Simulation summary

formula; symmetry; case; method; result
Na4Li3Ba8AgTe8F8; P-42m; (102) surface; r²SCAN+rVV10; surface energy 0.60 J/m²
PbS2; I4/mcm, no. 140; -; r²SCAN+rVV10; net moment 0.00 μB per atom
Ti2W3N6; P63/mcm, no. 193; -; r²SCAN; volume 10.5 Å³ per atom
Na2TaNbTe4; P-6m2; -; r²SCAN+rVV10; volume 25.0 Å³ per atom
TaNi2TeSe; Pnma, no. 62; -; r²SCAN+rVV10; "density 9.08 g/cm³; energy above competing phases -7 meV/atom; cohesive energy 5.18 eV/atom; states at Fermi level 0.52 per eV per atom"
Pb2La2O7; Fd-3m, no. 227; -; HSE06; computed band gap 2.19 eV
Ba2AgInTe4; I-42m, no. 121; -; r²SCAN+rVV10; "shear modulus 22 GPa; Young's modulus 56 GPa"
KAgF2; P63/mmc, no. 194; -; r²SCAN; volume 16.4 Å³ per atom